Compound & Case & Theory & Remark & Result \\
\hline
gas-phase reaction P(SiMe3)Cl2 → PCl2 + SiMe3 & - & a collision-limit estimate on r2SCAN-D4//PBE0-D3(BJ) & not checked against measurements & log10 k∞ (s⁻¹), upper bound, 200 °C -9.4; log10 k∞ (s⁻¹), upper bound, 300 °C -4.5; log10 k∞ (s⁻¹), upper bound, 400 °C -1.0 \\
gas-phase reaction La(EtCp)3 → La(EtCp)2 + EtCp & - & a collision-limit estimate on ωB97M(2)//PBE0-D3(BJ) & not checked against measurements & log10 k∞ (s⁻¹), upper bound, 200 °C -26.5; log10 k∞ (s⁻¹), upper bound, 300 °C -18.2; log10 k∞ (s⁻¹), upper bound, 400 °C -12.3 \\
gas-phase reaction MgCl(OSiMe3) → MgCl + OSiMe3 & - & a collision-limit estimate on ωB97M-V//PBE0-D3(BJ) & not checked against measurements & log10 k∞ (s⁻¹), upper bound, 200 °C -34.4; log10 k∞ (s⁻¹), upper bound, 300 °C -25.1; log10 k∞ (s⁻¹), upper bound, 400 °C -18.6 \\
gas-phase reaction AlH2(NEtMe) → AlH(NEtMe) + H & - & a collision-limit estimate on CCSD(T)//PBE0-D3(BJ) & not checked against measurements & log10 k∞ (s⁻¹), upper bound, 200 °C -23.5; log10 k∞ (s⁻¹), upper bound, 300 °C -16.5; log10 k∞ (s⁻¹), upper bound, 400 °C -11.6 \\
gas-phase reaction Ga(triaz) → Ga + triaz & triaz: 1,3-diisopropyltriazenido & a collision-limit estimate on ωB97M(2)//PBE0-D3(BJ) & not checked against measurements & log10 k∞ (s⁻¹), upper bound, 200 °C -20.8; log10 k∞ (s⁻¹), upper bound, 300 °C -14.2; log10 k∞ (s⁻¹), upper bound, 400 °C -9.6 \\
gas-phase reaction Fe(CO)4(N2) → Fe(CO)4 + N2 & - & a collision-limit estimate on ωB97M(2)//PBE0-D3(BJ) & not checked against measurements; far from the other functionals; a ground state's spin is unsure & log10 k∞ (s⁻¹), upper bound, 200 °C 4.1; log10 k∞ (s⁻¹), upper bound, 300 °C 6.7; log10 k∞ (s⁻¹), upper bound, 400 °C 8.4 \\
gas-phase reaction SeH(NCO) → SeH + NCO & - & a collision-limit estimate on r2SCAN-D4//PBE0-D3(BJ) & not checked against measurements & log10 k∞ (s⁻¹), upper bound, 200 °C -9.3; log10 k∞ (s⁻¹), upper bound, 300 °C -4.7; log10 k∞ (s⁻¹), upper bound, 400 °C -1.5 \\
the gas-phase reaction Zr(NH2)(OMe)3 → Zr(NH2)(OMe)2 + OMe & - & a collision-limit estimate on ωB97M(2)//PBE0-D3(BJ) & not checked against measurements & log10 k∞ (s⁻¹), upper bound, 200 °C -32.5; log10 k∞ (s⁻¹), upper bound, 300 °C -23.4; log10 k∞ (s⁻¹), upper bound, 400 °C -17.0 \\
gas-phase reaction Si(NMe2)(OH)3 → Si(NMe2)(OH)2 + OH & - & a collision-limit estimate on CCSD(T)//PBE0-D3(BJ) & not checked against measurements & log10 k∞ (s⁻¹), upper bound, 200 °C -44.2; log10 k∞ (s⁻¹), upper bound, 300 °C -33.4; log10 k∞ (s⁻¹), upper bound, 400 °C -25.7 \\
gas-phase reaction TiCp2(NEtMe)2 → TiCp2(NEtMe) + NEtMe & - & a collision-limit estimate on ωB97M(2)//PBE0-D3(BJ) & not checked against measurements & log10 k∞ (s⁻¹), upper bound, 200 °C -1.0; log10 k∞ (s⁻¹), upper bound, 300 °C 2.8; log10 k∞ (s⁻¹), upper bound, 400 °C 5.5 \\
gas-phase reaction GeCl3I → GeCl3 + I & - & a collision-limit estimate on ωB97M-V//PBE0-D3(BJ) & not checked against measurements & log10 k∞ (s⁻¹), upper bound, 200 °C -8.5; log10 k∞ (s⁻¹), upper bound, 300 °C -4.1; log10 k∞ (s⁻¹), upper bound, 400 °C -1.0 \\
the gas-phase reaction ZnMeF → ZnF + Me & - & a collision-limit estimate on CCSD(T)//PBE0-D3(BJ) & not checked against measurements & log10 k∞ (s⁻¹), upper bound, 200 °C -18.6; log10 k∞ (s⁻¹), upper bound, 300 °C -12.3; log10 k∞ (s⁻¹), upper bound, 400 °C -7.8 \\
the gas-phase reaction VO(NMe2)3 → VO(NMe2)2 + NMe2 & - & a collision-limit estimate on CCSD(T)//PBE0-D3(BJ) & not checked against measurements & log10 k∞ (s⁻¹), upper bound, 200 °C -12.8; log10 k∞ (s⁻¹), upper bound, 300 °C -7.1; log10 k∞ (s⁻¹), upper bound, 400 °C -3.1 \\
gas-phase reaction [WCl5]2 → 2 WCl5 & - & a collision-limit estimate on ωB97M-V//PBE0-D3(BJ) & not checked against measurements; a ground state's spin is unsure; spin-orbit coupling is treated only roughly; at the collision or kT/h limit & log10 k∞ (s⁻¹), upper bound, 400 °C 13.1 \\
gas-phase reaction TaF5(PMe3) → TaF5 + PMe3 & - & a collision-limit estimate on PBE0-D3(BJ) & not checked against measurements & log10 k∞ (s⁻¹), upper bound, 200 °C 3.8; log10 k∞ (s⁻¹), upper bound, 300 °C 6.1; log10 k∞ (s⁻¹), upper bound, 400 °C 7.8 \\
gas-phase reaction Co(thd)2 → Co(thd) + thd & thd: 2,2,6,6-tetramethyl-3,5-heptanedionato & a collision-limit estimate on PBE0-D3(BJ) & not checked against measurements & log10 k∞ (s⁻¹), upper bound, 200 °C -28.5; log10 k∞ (s⁻¹), upper bound, 300 °C -19.7; log10 k∞ (s⁻¹), upper bound, 400 °C -13.5 \\
gas-phase reaction Hf(tBu)4 → Hf(tBu)3 + tBu & - & a collision-limit estimate on ωB97M(2)//PBE0-D3(BJ) & not checked against measurements; the functionals disagree widely & log10 k∞ (s⁻¹), upper bound, 200 °C -11.2; log10 k∞ (s⁻¹), upper bound, 300 °C -5.5; log10 k∞ (s⁻¹), upper bound, 400 °C -1.5 \\
the gas-phase reaction Ru(PhEt)(dmbd) → Ru(dmbd) + PhEt & PhEt: ethylbenzene, dmbd: 2,3-dimethylbutadiene & a collision-limit estimate on ωB97M-V//PBE0-D3(BJ) & not checked against measurements; unsure, as CCSD(T) disagrees & log10 k∞ (s⁻¹), upper bound, 200 °C -13.0; log10 k∞ (s⁻¹), upper bound, 300 °C -7.1; log10 k∞ (s⁻¹), upper bound, 400 °C -3.0 \\
gas-phase reaction GaHEt2 → GaEt2 + H & - & a collision-limit estimate on r2SCAN-D4//PBE0-D3(BJ) & not checked against measurements & log10 k∞ (s⁻¹), upper bound, 200 °C -19.5; log10 k∞ (s⁻¹), upper bound, 300 °C -13.2; log10 k∞ (s⁻¹), upper bound, 400 °C -8.8 \\
gas-phase reaction MnCp(CO)2(N2) → MnCp(CO)2 + N2 & - & a collision-limit estimate on CCSD(T)//PBE0-D3(BJ) & not checked against measurements; a ground state's spin is unsure & log10 k∞ (s⁻¹), upper bound, 200 °C 6.0; log10 k∞ (s⁻¹), upper bound, 300 °C 8.2; log10 k∞ (s⁻¹), upper bound, 400 °C 9.7 \\
the gas-phase reaction GeMe3F → GeMe2F + Me & - & a collision-limit estimate on r2SCAN-D4//PBE0-D3(BJ) & not checked against measurements & log10 k∞ (s⁻¹), upper bound, 200 °C -15.9; log10 k∞ (s⁻¹), upper bound, 300 °C -9.8; log10 k∞ (s⁻¹), upper bound, 400 °C -5.6 \\
gas-phase reaction CF2Cl2 → CFCl2 + F & - & a collision-limit estimate on ωB97M(2)//PBE0-D3(BJ) & not checked against measurements & log10 k∞ (s⁻¹), upper bound, 200 °C -34.5; log10 k∞ (s⁻¹), upper bound, 300 °C -25.4; log10 k∞ (s⁻¹), upper bound, 400 °C -18.9 \\
the gas-phase reaction W(C2H4)(CO)5 → W(C2H4)(CO)4 + CO & - & a collision-limit estimate on ωB97M(2)//PBE0-D3(BJ) & not checked against measurements & log10 k∞ (s⁻¹), upper bound, 200 °C 0.0; log10 k∞ (s⁻¹), upper bound, 300 °C 3.2; log10 k∞ (s⁻¹), upper bound, 400 °C 5.4 \\
gas-phase reaction BiMe2(OSiMe3) → BiMe2 + OSiMe3 & - & a collision-limit estimate on r2SCAN-D4//PBE0-D3(BJ) & not checked against measurements & log10 k∞ (s⁻¹), upper bound, 200 °C -14.8; log10 k∞ (s⁻¹), upper bound, 300 °C -8.9; log10 k∞ (s⁻¹), upper bound, 400 °C -4.7 \\
gas-phase reaction SnCl2(OiPr)2 → SnCl(OiPr)2 + Cl & - & a collision-limit estimate on r2SCAN-D4//PBE0-D3(BJ) & not checked against measurements & log10 k∞ (s⁻¹), upper bound, 200 °C -20.8; log10 k∞ (s⁻¹), upper bound, 300 °C -14.0; log10 k∞ (s⁻¹), upper bound, 400 °C -9.3 \\
the gas-phase reaction SnMe3(nPr) → SnMe3 + nPr & - & a collision-limit estimate on ωB97M-V//PBE0-D3(BJ) & not checked against measurements & log10 k∞ (s⁻¹), upper bound, 200 °C -11.1; log10 k∞ (s⁻¹), upper bound, 300 °C -5.7; log10 k∞ (s⁻¹), upper bound, 400 °C -1.9 \\
the gas-phase reaction MoO2Cl2(OH2) → MoO2Cl2 + H2O & - & a collision-limit estimate on r2SCAN-D4//PBE0-D3(BJ) & not checked against measurements; at the collision or kT/h limit & log10 k∞ (s⁻¹), upper bound, 200 °C 13.0 \\
gas-phase reaction BMe2(acac) → BMe(acac) + Me & acac: acetylacetonato & a collision-limit estimate on PBE0-D3(BJ) & not checked against measurements & log10 k∞ (s⁻¹), upper bound, 200 °C -5.1; log10 k∞ (s⁻¹), upper bound, 300 °C -1.0; log10 k∞ (s⁻¹), upper bound, 400 °C 1.9 \\
gas-phase reaction Si(NH2)2(NMe2)2 → Si(NH2)2(NMe2) + NMe2 & - & a collision-limit estimate on PBE0-D3(BJ) & not checked against measurements & log10 k∞ (s⁻¹), upper bound, 200 °C -21.9; log10 k∞ (s⁻¹), upper bound, 300 °C -14.4; log10 k∞ (s⁻¹), upper bound, 400 °C -9.2 \\
gas-phase reaction SiCl2(OiPr)2 → SiCl(OiPr)2 + Cl & - & a collision-limit estimate on r2SCAN-D4//PBE0-D3(BJ) & not checked against measurements & log10 k∞ (s⁻¹), upper bound, 200 °C -34.2; log10 k∞ (s⁻¹), upper bound, 300 °C -25.1; log10 k∞ (s⁻¹), upper bound, 400 °C -18.7 \\
gas-phase reaction Mg(SiMe3)Cl → MgCl + SiMe3 & - & a collision-limit estimate on PBE0-D3(BJ) & not checked against measurements & log10 k∞ (s⁻¹), upper bound, 200 °C -6.7; log10 k∞ (s⁻¹), upper bound, 300 °C -2.4; log10 k∞ (s⁻¹), upper bound, 400 °C 0.7 \\
the gas-phase reaction RuCl → Ru + Cl & - & a collision-limit estimate on CCSD(T)//PBE0-D3(BJ) & not checked against measurements; spin-orbit coupling is treated only roughly; the program warned about an electronic state & log10 k∞ (s⁻¹), upper bound, 200 °C -21.7; log10 k∞ (s⁻¹), upper bound, 300 °C -15.3; log10 k∞ (s⁻¹), upper bound, 400 °C -10.8 \\